Calculations on monoclinic C10Br8 in #14 with rVV10 yield a hole conductivity effective mass (directional harmonic mean) of 1.541 m_e, a modulus of rigidity (Hill average) of 4.62 GPa, an E_Hill of 12.51 GPa and a Poisson's ratio (Hill) of 0.353.
With DFT-r2SCAN, we obtain for rhombohedral TiBi2SrO6 in #146 (at a pressure of 6 GPa) a hole conductivity effective mass (directional harmonic mean) of 2.605 m_e.
Calculations on monoclinic Ti2BiNaO6 in #15 with optPBE-vdW yield a hole conductivity effective mass (directional harmonic mean) of 4.122 m_e.
With rVV10, we obtain for monoclinic C20H28I2O4 in #14 (remark: doubtful) a hole conductivity effective mass (directional harmonic mean) of 4.519 m_e.
With r2SCAN+D3(BJ), we obtain for cubic NaRb2NF6 in #225 (in the unit cell of Cs2NaNF6) (remark: doubtful) a hole conductivity effective mass (directional harmonic mean) of 7.175 m_e.
Calculations on tetragonal AuLiRb2H6 in #139 (-1% [100] uniaxial strain) with DFT-r2SCAN (remark: doubtful) yield a hole conductivity effective mass (directional harmonic mean) of 0.878 m_e.
Calculations on orthorhombic MgAsP in #33 with GLLB-SC (remark: doubtful) yield a hole conductivity effective mass (directional harmonic mean) of 1.034 m_e.
With r2SCAN+D3(BJ), we obtain for monoclinic C6H6BFO2 in #14 (biaxially strained by -1% in the (010) plane) a hole conductivity effective mass (directional harmonic mean) of 4.345 m_e, an elastic strain energy of 0.237 meV atom⁻¹ and a direction-averaged in-plane stress σip (positive for tension) of -0.449 GPa.
With rVV10, we obtain for monoclinic C4H10F4GeS2 in #14 (at a pressure of 3 GPa) (remark: doubtful) a hole conductivity effective mass (directional harmonic mean) of 8.787 m_e.
Calculations on triclinic ZnCd2MgSe4 in #1 with DFT-PBEsol yield a hole conductivity effective mass (directional harmonic mean) of 0.299 m_e.
With HSE06+D3(BJ), we obtain for triclinic C10H8Cl2F2N2Pt in #2 (at a pressure of 1 GPa) (remark: doubtful) a hole conductivity effective mass (directional harmonic mean) of 6.995 m_e.
Calculations on monoclinic C31H19N3 in #9 (biaxially strained by -1% in the (001) plane) with r2SCAN+D3(BJ) (remark: doubtful) yield a hole conductivity effective mass (directional harmonic mean) of 4.241 m_e.
Calculations on orthorhombic Sr3As2 in #43 with HISS (remark: doubtful) yield a hole conductivity effective mass (directional harmonic mean) of 1.955 m_e.
With DFT-r2SCAN, we obtain for tetragonal Bi2NiRuTi2 in #122 (in the unit cell of Ti2RuNiSb2) a hole conductivity effective mass (directional harmonic mean) of 0.666 m_e.
With DFT-r2SCAN, we obtain for monoclinic CsIBr6 in #12 a hole conductivity effective mass (directional harmonic mean) of 0.597 m_e and a relative total energy (P-1 phase taken as zero) of 46.82 meV atom⁻¹.
Calculations on Rb2MnBr4 in Fmmm (-1% uniaxial strain along [001]) with DFT-r2SCAN yield a hole conductivity effective mass (directional harmonic mean) of 1.692 m_e, a largest local spin magnetic moment μ_spin of 4.467 μ_B, an elastic strain energy of 0.351 meV atom⁻¹ and a uniaxial stress (tension positive) of -0.314 GPa.
With DFT-PBEsol, we obtain for rhombohedral PtSrCl6 in #166 (remark: doubtful) a hole conductivity effective mass (directional harmonic mean) of 2.834 m_e.
Calculations on monoclinic C6F4Br2 in #14 with r2SCAN+D3(BJ)-ATM yield a hole conductivity effective mass (directional harmonic mean) of 2.366 m_e.
With r2SCAN+D3(BJ)-ATM, we obtain for triclinic C7H5Br2NO2 in #2 (at a pressure of 1 GPa) a hole conductivity effective mass (directional harmonic mean) of 2.488 m_e.
Calculations on ilmenite-type TiZnO3 in #148 (biaxially strained by +3% in the (0001) plane) with DFT-r2SCAN (remark: doubtful) yield a hole conductivity effective mass (directional harmonic mean) of 1.721 m_e.
With DFT (LDA), we obtain for trigonal PtSn2S6 in #164 a hole conductivity effective mass (directional harmonic mean) of 2.115 m_e.
With DFT-r2SCAN, we obtain for chalcopyrite MgSiP2 a hole conductivity effective mass (directional harmonic mean) of 0.370 m_e.
With DFT (LDA), we obtain for tetragonal Li4OBr2 in #139 (biaxially strained by +2% in the (110) plane) (remark: doubtful) a hole conductivity effective mass (directional harmonic mean) of 2.081 m_e.
Calculations on triclinic C4H4Cl2 in #2 (at a pressure of 6 GPa) with rSCAN (remark: doubtful) yield a hole conductivity effective mass (directional harmonic mean) of 1.727 m_e.